First-principles data

vacant O site near the interface of (001)-oriented monoclinic HfO2 on amorphous SiO2, 4.6 Å into the amorphous SiO2 from interface 2, at a site bonded to 2 Si | HISS (remark: one site in one model; shallow levels aren't counted) | lowest-energy charge state with the Fermi level at the valence-band maximum of monoclinic HfO2: 2 e | stable charge with the Fermi level at the CBM of monoclinic HfO2: 0.00 e